Simulation summary

SrZrGe2O7 [C2, no. 5], nitrogen-for-oxygen substitution (site 3 of 4), on 1 of 21 sublattice sites
functional: DFT-PBEsol
total spin moment per cell: 1 Bohr magnetons
largest single-site spin moment (m_max): 0.614 Bohr magnetons

TiVC2 [P63/mmc], (11-20) surface, 4.5 Å film
functional: DFT-PBEsol
WF: 3.96 eV